Calculated properties

Crystal  Space group  Theory  Result
Na4Ce3MnSe8  R-3m  r2SCAN+rVV10  mean Bader charge (Na) 0.86 e; mean Bader charge (Ce) 1.84 e; mean Bader charge (Mn) 1.22 e; mean Bader charge (Se) -1.27 e
K3Na2InBr6  C2/m  r2SCAN+rVV10  mean Bader charge (K) 0.83 e; mean Bader charge (Na) 0.88 e; mean Bader charge (In) 0.70 e; mean Bader charge (Br) -0.83 e
BaEuZnTe3  Cmcm  r2SCAN+rVV10  mean Bader charge (Ba) 1.42 e; mean Bader charge (Eu) 1.40 e; mean Bader charge (Zn) 0.50 e; mean Bader charge (Te) -1.11 e
Ni2IrSe4  Imma  r2SCAN  mean Bader charge (Ni) 0.47 e; mean Bader charge (Ir) 0.27 e; mean Bader charge (Se) -0.30 e
Ba3Ge4Si2  C2/m  r2SCAN  mean Bader charge (Ba) 1.24 e; mean Bader charge (Ge) -0.73 e; mean Bader charge (Si) -0.41 e
Cs2IF7  C2/c  r2SCAN  mean Bader charge (Cs) 0.94 e; mean Bader charge (I) 3.09 e; mean Bader charge (F) -0.71 e
LaZn10Al2  Fmmm  r2SCAN  mean Bader charge (La) 1.35 e; mean Bader charge (Zn) -0.25 e; mean Bader charge (Al) 0.59 e
Y3Co4B4N3  I4/mmm  r2SCAN  mean Bader charge (Y) 1.93 e; mean Bader charge (Co) -0.19 e; mean Bader charge (B) 0.34 e; mean Bader charge (N) -2.13 e